{"compound": "AgTaSb2Te6", "space_group": "P-3, trigonal", "method": "r²SCAN+rVV10", "density [g cm⁻³]": 7.24, "E_compound − E_competing phases [meV/atom]": 47, "E_coh per atom [eV/atom]": 3.38, "DOS at the Fermi level [per eV per atom]": 0.52}
{"compound": "Cu2CoScO5", "space_group": "P-1, triclinic", "method": "r²SCAN+U", "density [g cm⁻³]": 5.22, "E_compound − E_competing phases [meV/atom]": 139}
{"compound": "SrAg2Al", "space_group": "Pnma, orthorhombic", "method": "r²SCAN", "density [g cm⁻³]": 5.97, "E_compound − E_competing phases [meV/atom]": 31, "E_coh per atom [eV/atom]": 3.04, "DOS at the Fermi level [per eV per atom]": 0.31}
{"compound": "Ta2OsSi", "space_group": "P4_2/n, tetragonal", "method": "r²SCAN", "density [g cm⁻³]": 15.32, "E_compound − E_competing phases [meV/atom]": 34, "E_coh per atom [eV/atom]": 7.71, "DOS at the Fermi level [per eV per atom]": 0.39}
{"compound": "scandium(III) telluride", "space_group": "P2_1/m, monoclinic", "method": "r²SCAN+rVV10", "density [g cm⁻³]": 5.24, "E_coh per atom [eV/atom]": 4.61, "measured": "Sc2Te3 (hexagonal): density 5.29 g/cm³ (298 K); Sc2Te3 (phase not stated): cohesive energy 4.38 eV per atom (heats of formation)"}
{"compound": "Hf6Ge", "space_group": "C2/m", "method": "r²SCAN", "density [g cm⁻³]": 12.84, "E_compound − E_competing phases [meV/atom]": 56, "E_coh per atom [eV/atom]": 6.26, "DOS at the Fermi level [per eV per atom]": 0.58}
{"compound": "LaScC2", "space_group": "C2/m", "method": "r²SCAN+rVV10", "density [g cm⁻³]": 5.00, "E_compound − E_competing phases [meV/atom]": 152, "E_coh per atom [eV/atom]": 6.28, "DOS at the Fermi level [per eV per atom]": 0.20}
{"compound": "NbCo3P2", "space_group": "P2_1/m, monoclinic", "method": "r²SCAN+rVV10", "density [g cm⁻³]": 7.92, "E_compound − E_competing phases [meV/atom]": 29, "E_coh per atom [eV/atom]": 5.48, "DOS at the Fermi level [per eV per atom]": 0.35}
{"compound": "magnesium orthogermanate", "space_group": "Cmmm, orthorhombic", "system": "spin-unpolarized", "method": "r²SCAN+U", "density [g cm⁻³]": 4.23, "measured": "Mg2GeO4 (olivine, Pnma): density 4.04 g/cm³"}
{"compound": "tetraphosphorus decasulfide", "space_group": "P-1, triclinic", "method": "r²SCAN+rVV10", "density [g cm⁻³]": 2.11, "E_compound − E_competing phases [meV/atom]": -6, "E_coh per atom [eV/atom]": 3.42, "measured": "density 2.09 g/cm³ (290 K)"}
{"compound": "CaBr2F8", "space_group": "P4/mcc, tetragonal", "method": "r²SCAN+rVV10", "density [g cm⁻³]": 3.19, "E_compound − E_competing phases [meV/atom]": 7, "E_coh per atom [eV/atom]": 2.98}
{"compound": "Mn2Ni3Si3", "space_group": "P2_1/m, monoclinic", "system": "spin-unpolarized", "method": "r²SCAN", "density [g cm⁻³]": 6.91, "E_coh per atom [eV/atom]": 4.55, "DOS at the Fermi level [per eV per atom]": 0.692}
{"compound": "Ca2Mg4NiS7", "space_group": "R-3m", "method": "r²SCAN", "density [g cm⁻³]": 2.94, "E_compound − E_competing phases [meV/atom]": 65, "E_coh per atom [eV/atom]": 4.26}
{"compound": "Ga5Ge2", "space_group": "Pnma, orthorhombic", "system": "spin-unpolarized", "method": "r²SCAN", "density [g cm⁻³]": 4.82, "E_coh per atom [eV/atom]": 3.11}
{"compound": "TbInSb2", "space_group": "P3m1, trigonal", "method": "r²SCAN+rVV10", "density [g cm⁻³]": 6.71, "E_compound − E_competing phases [meV/atom]": 32, "DOS at the Fermi level [per eV per atom]": 0.13}
{"compound": "CrHfO5", "space_group": "P2_1, monoclinic", "method": "r²SCAN+rVV10", "density [g cm⁻³]": 5.97, "E_compound − E_competing phases [meV/atom]": 18, "E_coh per atom [eV/atom]": 6.14}
{"compound": "Al4SiC2", "space_group": "P3, trigonal", "method": "r²SCAN", "density [g cm⁻³]": 2.83, "E_compound − E_competing phases [meV/atom]": 136, "E_coh per atom [eV/atom]": 4.92, "DOS at the Fermi level [per eV per atom]": 0.24}
{"compound": "Mg3CrN4", "space_group": "Pmn2_1, orthorhombic", "method": "r²SCAN", "density [g cm⁻³]": 3.14, "E_compound − E_competing phases [meV/atom]": -48, "E_coh per atom [eV/atom]": 4.35}
{"compound": "tribarium diantimonide", "space_group": "I-42d, tetragonal", "method": "r²SCAN+rVV10", "density [g cm⁻³]": 5.01, "E_compound − E_competing phases [meV/atom]": -16, "E_coh per atom [eV/atom]": 3.75}
{"compound": "Li2Fe3Pd3Ga8", "space_group": "Pm-3m, cubic", "method": "r²SCAN", "density [g cm⁻³]": 8.03, "DOS at the Fermi level [per eV per atom]": 0.383}
{"compound": "V5GaSb2", "space_group": "I4/mcm, tetragonal", "method": "r²SCAN", "density [g cm⁻³]": 7.23, "E_compound − E_competing phases [meV/atom]": 18, "E_coh per atom [eV/atom]": 4.18}
{"compound": "Sr2YPSe6", "space_group": "P-1, triclinic", "method": "r²SCAN", "density [g cm⁻³]": 4.30, "E_compound − E_competing phases [meV/atom]": 61, "E_coh per atom [eV/atom]": 4.17}
{"compound": "GaSnF7", "space_group": "R-3, rhombohedral", "method": "r²SCAN+U+rVV10", "density [g cm⁻³]": 4.84}
{"compound": "AgVNO5", "space_group": "C2, monoclinic", "system": "spin-unpolarized", "method": "r²SCAN+U+rVV10", "density [g cm⁻³]": 4.27}
{"compound": "Fe9Si", "space_group": "I4_1/a, tetragonal", "method": "r²SCAN", "density [g cm⁻³]": 7.62, "E_compound − E_competing phases [meV/atom]": 0, "E_coh per atom [eV/atom]": 4.77, "DOS at the Fermi level [per eV per atom]": 0.45, "measured": "Fe0.9Si0.1 (disordered bcc solid solution, Im-3m): density 7.55 g/cm³ (298 K, approximate value)"}
{"compound": "InCrBr7", "space_group": "P6_3/mmc, hexagonal", "method": "r²SCAN+U+rVV10", "density [g cm⁻³]": 4.24, "E_compound − E_competing phases [meV/atom]": 330, "DOS at the Fermi level [per eV per atom]": 0.42}
{"compound": "Sb2F5", "space_group": "C2", "method": "r²SCAN+rVV10", "density [g cm⁻³]": 4.99, "E_compound − E_competing phases [meV/atom]": 11, "E_coh per atom [eV/atom]": 3.81}
{"compound": "La2PdSiO6", "space_group": "P-1, triclinic", "method": "r²SCAN", "density [g cm⁻³]": 5.75, "E_compound − E_competing phases [meV/atom]": 86, "E_coh per atom [eV/atom]": 6.28}
{"compound": "ZnNi2GeO5", "space_group": "C2", "method": "r²SCAN+U", "density [g cm⁻³]": 6.14, "E_compound − E_competing phases [meV/atom]": 43}
{"compound": "Sc2ZrO5", "space_group": "C2/c, monoclinic", "method": "r²SCAN", "density [g cm⁻³]": 4.59, "E_compound − E_competing phases [meV/atom]": 58, "E_coh per atom [eV/atom]": 7.25}
{"compound": "NaFeCr4S8", "space_group": "F-43m, cubic", "method": "r²SCAN", "density [g cm⁻³]": 3.44, "E_compound − E_competing phases [meV/atom]": 37, "E_coh per atom [eV/atom]": 4.08}
{"compound": "AgCo2O4", "space_group": "C2/m, monoclinic", "method": "r²SCAN+U", "density [g cm⁻³]": 6.85, "E_compound − E_competing phases [meV/atom]": 43, "DOS at the Fermi level [per eV per atom]": 0.32}